Simulation summary

| crystal | space group | case | functional | E_vac − E_CBM [eV] |
|---|---|---|---|---|
| monoclinic HgAgRbTe2 | C2/m | (100) surface plane, slab thickness = 13.7 Å | r2SCAN | 3.46 |